Simulation summary

Within BEEF-vdW + harmonic transition-state theory on rescaled rev-vdW-DF2 geometries and vibrations, inward hopping of O atoms at the stepped (211) facet of Rh (4 O adatoms per cell (5.6 per nm²), the least tightly bound one going from its lowest-energy absorbed state up to 2.15 Å deep to the lowest-energy one 2.15–4.3 Å deep, the rest staying on the surface) (remark: not checked against measurements) is found to have a log₁₀ rate constant (s⁻¹) at 200 °C of -5.4, a log₁₀ rate constant (s⁻¹) at 300 °C of -2.1 and a log₁₀ rate constant (s⁻¹) at 400 °C of 0.1.

outward diffusive transport of hydrogen at the aluminum termination of θ-CuAl$_{2}$(001) (H at 1.4 at./nm², from its strongest binding site 2.15 to 5 Å under the surface to its strongest up to 2.15 Å under it, uncorrected for tunneling) was studied in RPBE + harmonic transition-state theory on rescaled rev-vdW-DF2 geometries and vibrations (remark: not checked against measurements), where its log₁₀ rate constant (s⁻¹) at 200 °C equals 10.3, its log₁₀ rate constant (s⁻¹) at 300 °C equals 10.8 and its log₁₀ rate constant (s⁻¹) at 400 °C equals 11.2.

fluorine outdiffusion at the molybdenum (100) surface (8 F adatoms per cell (10.1 nm⁻²), the most weakly bound one resurfacing from its preferred site at most 2.15 Å deep to its preferred surface site while the rest remain adsorbed) was studied in r²SCAN+rVV10 + harmonic transition-state theory on rescaled rev-vdW-DF2 geometries and vibrations (remark: not checked against measurements; a lower route may have been missed; the saddle leads to a state with another adatom moved; almost no barrier, so only a formal rate), where its log₁₀ rate constant (s⁻¹) at 200 °C equals 12.8, its log₁₀ rate constant (s⁻¹) at 300 °C equals 12.8 and its log₁₀ rate constant (s⁻¹) at 400 °C equals 12.9.

Within transition-state theory on r²SCAN+rVV10, the reaction Si-O + HBr → Si-Br + H-O of one molecule with one Si-O bond in methyl-terminated OSG (SiCOH) with Me/Si ≈ 0.33 (Si$_{30}$C$_{10}$O$_{55}$H$_{30}$ cell) (single typical site: bond length 1.63 Å, Si under attack with 3 O and 1 C neighbors, departing O with 2 Si neighbors and a bond angle of 144°) (remark: not checked against measurements; the glass is a bond-switching model; may be several orders of magnitude too high; the attacked bond doesn't fully break; a higher saddle may lie on the way; no tunnelling or back reaction) is found to have a log10 of the reaction rate constant k in s⁻¹ at 25 °C, starting from the molecular precursor state beside the bond of -14.3 and a log10 of the reaction rate per bond in s⁻¹ at 25 °C, in equilibrium with the gas at 1 bar of -22.4.

Within r²SCAN+rVV10 + harmonic transition-state theory on rescaled rev-vdW-DF2 geometries and vibrations, fluorine outdiffusion at the copper (100) surface (the most weakly bound atom of an adsorbed layer of 5.1 F atoms/nm² (3 per cell), with the others left on the surface, from its most stable site 2.15 to 4.3 Å deep to that on the surface) (remark: not checked against measurements; metastable, as a structure with another adatom moved lies lower; a lower route may have been missed; a lower minimum on the inner side makes the barrier from there higher; the saddle leads to a state with another adatom moved) is found to have a log₁₀ rate constant (s⁻¹) at 200 °C of 10.3, a log₁₀ rate constant (s⁻¹) at 300 °C of 10.7 and a log₁₀ rate constant (s⁻¹) at 400 °C of 11.0.

inward O diffusion at W(100) (O coverage 1.2 atoms/nm², from the most stable surface site to the most stable subsurface site up to 2.15 Å deep) was studied in r²SCAN+rVV10 + harmonic transition-state theory on rescaled rev-vdW-DF2 geometries and vibrations (remark: the same calculation in rev-vdW-DF2 missed its lab check), where its log₁₀ rate constant (s⁻¹) at 200 °C equals -41.1, its log₁₀ rate constant (s⁻¹) at 300 °C equals -31.8 and its log₁₀ rate constant (s⁻¹) at 400 °C equals -25.2.

Within BEEF-vdW + harmonic transition-state theory on rescaled rev-vdW-DF2 geometries and vibrations, inward diffusion of H on ferromagnetic Co (0001) (deeper penetration, 0–2.15 Å → 2.15–4.3 Å, of the weakest-bound H from a 14.7 nm⁻² layer (7 per cell), most stable site to most stable site, other adatoms kept on the surface, no tunneling correction) (remark: not checked against measurements) is found to have a log₁₀ rate constant (s⁻¹) at 200 °C of 6.7, a log₁₀ rate constant (s⁻¹) at 300 °C of 7.8 and a log₁₀ rate constant (s⁻¹) at 400 °C of 8.6.

outward diffusive transport of F at the mixed Al–Ru termination of RuAl(110) (4 F adatoms per cell (5.3 nm⁻²), the most weakly bound one resurfacing from its preferred site at most 2.15 Å deep to its preferred surface site while the rest remain adsorbed) was studied in RPBE + harmonic transition-state theory on rescaled rev-vdW-DF2 geometries and vibrations (remark: not checked against measurements; almost no barrier, so only a formal rate), where its log₁₀ rate constant (s⁻¹) at 200 °C equals 12.9, its log₁₀ rate constant (s⁻¹) at 300 °C equals 12.9 and its log₁₀ rate constant (s⁻¹) at 400 °C equals 12.9.

Within BEEF-vdW + harmonic transition-state theory on rescaled rev-vdW-DF2 geometries and vibrations, outward diffusion of H at the Ru(10-11) surface (the most weakly bound atom of an adsorbed layer of 10.6 H atoms/nm² (7 per cell), with the others left on the surface, from its most stable site 2.15 to 4.3 Å deep to that up to 2.15 Å deep, no tunneling) (remark: not checked against measurements) is found to have a log₁₀ rate constant (s⁻¹) at 200 °C of 4.0, a log₁₀ rate constant (s⁻¹) at 300 °C of 5.6 and a log₁₀ rate constant (s⁻¹) at 400 °C of 6.7.

Within r²SCAN+rVV10 + harmonic transition-state theory on rescaled rev-vdW-DF2 geometries and vibrations, outward diffusive transport of P at the mixed Al–Sc termination of Al$_{3}$Sc(111) (P coverage 1.1 nm⁻², lowest-energy subsurface site (depth ≤ 2.15 Å) → lowest-energy adsorption site) (remark: not checked against measurements; a host atom moved far off its site; metastable, as a structure with a displaced host atom lies over 1 eV lower; the saddle leads to a state with a displaced host atom) is found to have a log₁₀ rate constant (s⁻¹) at 200 °C of 10.9, a log₁₀ rate constant (s⁻¹) at 300 °C of 11.3 and a log₁₀ rate constant (s⁻¹) at 400 °C of 11.5.

outward diffusion of H at the Ni/Si-terminated NiSi(010) surface (axes b < a < c, the most weakly bound atom of an adsorbed layer of 10.4 H atoms/nm² (6 per cell), with the others left on the surface, from its most stable site up to 2.15 Å deep to that on the surface, no tunneling) was studied in rev-vdW-DF2 + harmonic transition-state theory (remark: not checked against measurements), where its log₁₀ rate constant (s⁻¹) at 200 °C equals 10.6, its log₁₀ rate constant (s⁻¹) at 300 °C equals 11.1 and its log₁₀ rate constant (s⁻¹) at 400 °C equals 11.4.

Within BEEF-vdW + harmonic transition-state theory on rescaled rev-vdW-DF2 geometries and vibrations, inward diffusion of H on ferromagnetic Ni (111) (deeper penetration, 0–2.15 Å → 2.15–4.3 Å, of the weakest-bound H from a 10.5 nm⁻² layer (5 per cell), most stable site to most stable site, other adatoms kept on the surface, no tunneling correction) (remark: not checked against measurements) is found to have a log₁₀ rate constant (s⁻¹) at 200 °C of 7.2, a log₁₀ rate constant (s⁻¹) at 300 °C of 8.3 and a log₁₀ rate constant (s⁻¹) at 400 °C of 9.0.

inward diffusion of H at the Pt(111) surface (the most weakly bound atom of an adsorbed layer of 10.6 H atoms/nm² (5 per cell), with the others left on the surface, from its most stable site up to 2.15 Å deep to that 2.15 to 4.3 Å deep, no tunneling) was studied in BEEF-vdW + harmonic transition-state theory on rescaled rev-vdW-DF2 geometries and vibrations (remark: not checked against measurements), where its log₁₀ rate constant (s⁻¹) at 200 °C equals 10.5, its log₁₀ rate constant (s⁻¹) at 300 °C equals 10.9 and its log₁₀ rate constant (s⁻¹) at 400 °C equals 11.2.

The reaction Si-C + CH3OH → Si-OCH3 + H-C of one molecule with one Si-C bond in H-containing amorphous SiOCN (11 at.% H, simulated as Si$_{40}$O$_{40}$N$_{18}$C$_{10}$H$_{14}$) (attack at Si bearing 1 O and 3 C, at one 1.91 Å bond selected for a low-energy TS, leaving C attached to 4 Si with its other bonds at 106°, 107° and 122° to this one) was studied in transition-state theory on r²SCAN+rVV10 (remark: not checked against measurements; the glass is a bond-switching model; may be several orders of magnitude too high; no tunnelling or back reaction), where its log10 of the reaction rate constant k in s⁻¹ at 25 °C, starting from the molecular precursor state beside the bond equals -15.4 and its log10 of the reaction rate per bond in s⁻¹ at 25 °C, in equilibrium with the gas at 1 bar equals -15.5.

Within rev-vdW-DF2 + harmonic transition-state theory, outward diffusive transport of H at the mixed Si–Ti termination of Ti$_{5}$Si$_{3}$(0001) (H overlayer of 10.4 nm⁻² (5/cell), least-bound adatom moving from its lowest-energy site at 2.15–4.3 Å depth to its lowest-energy site at ≤ 2.15 Å, the rest remaining on the surface, no tunnelling correction) (remark: not checked against measurements) is found to have a log₁₀ rate constant (s⁻¹) at 200 °C of 8.7, a log₁₀ rate constant (s⁻¹) at 300 °C of 9.4 and a log₁₀ rate constant (s⁻¹) at 400 °C of 9.9.

Within rev-vdW-DF2 + harmonic transition-state theory, inward diffusion of H at the Al-terminated Al3Ti(110) surface (1.4 H atoms/nm², from its most stable site up to 2.15 Å deep to that 2.15 to 5 Å deep, no tunneling) (remark: not checked against measurements) is found to have a log₁₀ rate constant (s⁻¹) at 200 °C of 10.9, a log₁₀ rate constant (s⁻¹) at 300 °C of 11.2 and a log₁₀ rate constant (s⁻¹) at 400 °C of 11.5.

Within r²SCAN+rVV10 + harmonic transition-state theory on rescaled rev-vdW-DF2 geometries and vibrations, inward diffusion of O at the Si-terminated ZrSi2(021) surface (axes c < a < b, the most weakly bound atom of an adsorbed layer of 9.8 O atoms/nm² (6 per cell), with the others left on the surface, from its most stable site on the surface to that up to 2.58 Å deep) (remark: not checked against measurements; magnetic, but relaxed without spin) is found to have a log₁₀ rate constant (s⁻¹) at 200 °C of 3.1, a log₁₀ rate constant (s⁻¹) at 300 °C of 4.9 and a log₁₀ rate constant (s⁻¹) at 400 °C of 6.1.

Within RPBE + harmonic transition-state theory on rescaled rev-vdW-DF2 geometries and vibrations, B diffusion away from the bulk at the Al-terminated NiAl(100) surface (1.5 × 10¹⁴ B atoms/cm², migration from the most favorable site 2.15–4.3 Å deep to the most favorable one no deeper than 2.15 Å) (remark: not checked against measurements; run without spin, though it may be magnetic; a lower route may have been missed) is found to have a log₁₀ rate constant (s⁻¹) at 200 °C of 10.6, a log₁₀ rate constant (s⁻¹) at 300 °C of 11.0 and a log₁₀ rate constant (s⁻¹) at 400 °C of 11.3.

Within transition-state theory on r²SCAN+rVV10, the reaction Ga-O + NH3 → Ga-NH2 + H-O of one molecule with one Ga-O bond in InGaZnO$_{4}$ with an amorphous structure (one representative site: d(Ga–O) = 1.84 Å, attacked Ga neighbors 4 O, leaving O neighbors 2 Ga + 1 Zn, ∠Ga–O–X = 118°, 122° from this bond) (remark: not checked against measurements; a learned potential made the glass; other bonds change too; the search is unsure in glasses with a metal; includes the molecule's move from another atom, where it may react more easily; rough, as the saddle's unstable mode wasn't resolved; the attacked bond doesn't fully break; no tunnelling or back reaction) is found to have a log10 of the reaction rate constant k in s⁻¹ at 400 °C, starting from the molecular precursor state beside the bond of 0.4 and a log10 of the reaction rate constant k in s⁻¹ at 900 °C, starting from the molecular precursor state beside the bond of 6.0.

outward diffusive transport of N at the mixed Co–Si termination of CoSi(100) (N coverage 1.3 nm⁻², lowest-energy subsurface site (depth ≤ 2.15 Å) → lowest-energy adsorption site) was studied in rev-vdW-DF2 + harmonic transition-state theory (remark: not checked against measurements), where its log₁₀ rate constant (s⁻¹) at 200 °C equals 6.4, its log₁₀ rate constant (s⁻¹) at 300 °C equals 7.6 and its log₁₀ rate constant (s⁻¹) at 400 °C equals 8.4.

The reaction Si-O + H2 → Si-H + H-O of one molecule with one Si-O bond in MgSiO$_{3}$ with an amorphous structure (one representative site: d(Si–O) = 1.63 Å, attacked Si neighbors 4 O, leaving O neighbors 1 Si + 2 Mg, ∠Si–O–X = 117°, 125° from this bond) was studied in transition-state theory on r²SCAN+rVV10 (remark: not checked against measurements; a learned potential made the glass; other bonds change too; may be several orders of magnitude too high; the search is unsure in glasses with a metal; the highest of 3 saddles; includes the molecule's move from another atom, where it may react more easily; rough, as the saddle's unstable mode wasn't resolved; a higher saddle may lie on the way; no tunnelling or back reaction), where its log10 of the reaction rate constant k in s⁻¹ at 25 °C, starting from the molecular precursor state beside the bond equals -22.3.

Within BEEF-vdW + harmonic transition-state theory on rescaled rev-vdW-DF2 geometries and vibrations, O diffusion away from the bulk at the Si-terminated TaSi$_{2}$(10$\bar{1}$2) surface (10 O adatoms per cell (9.8 nm⁻²), the most weakly bound one resurfacing from its preferred site at most 2.15 Å deep to its preferred surface site while the rest remain adsorbed) (remark: not checked against measurements; a whole plane shifted sideways, so it may depend on the slab's size) is found to have a log₁₀ rate constant (s⁻¹) at 200 °C of -13.2, a log₁₀ rate constant (s⁻¹) at 300 °C of -8.7 and a log₁₀ rate constant (s⁻¹) at 400 °C of -5.4.

The reaction S-S + HBr → S-Br + H-S of one molecule with one S-S bond in GeS$_{2}$ with an amorphous structure (one bond, 2.05 Å, low-TS site, attacked S: 1 S, 1 Ge, leaving S: 1 S, 1 Ge, at 101° to the bond) was studied in transition-state theory on r²SCAN+rVV10 (remark: not checked against measurements; a learned potential made the glass; other bonds change too; may be several orders of magnitude too high; the highest of 2 saddles; no tunnelling or back reaction), where its log10 of the reaction rate constant k in s⁻¹ at 25 °C, starting from the molecular precursor state beside the bond equals -4.6 and its log10 of the reaction rate per bond in s⁻¹ at 25 °C, in equilibrium with the gas at 1 bar equals -4.8.

The reaction B-O + H2 → B-H + H-O of one molecule with one B-O bond in borosilicate glass with four B to 15 Si (modelled as Si30B8O72) (at one 1.36 Å bond picked as typical, with the attacked B bonded to 3 O, and the leaving O to 1 B and 1 Si at an angle of 125° to the bond) was studied in transition-state theory on r²SCAN+rVV10 (remark: not checked against measurements; the glass is a bond-switching model; may be several orders of magnitude too high; the attacked bond doesn't fully break; no tunnelling or back reaction), where its log10 of the reaction rate constant k in s⁻¹ at 25 °C, starting from the molecular precursor state beside the bond equals -28.1 and its log10 of the reaction rate per bond in s⁻¹ at 25 °C, in equilibrium with the gas at 1 bar equals -29.6.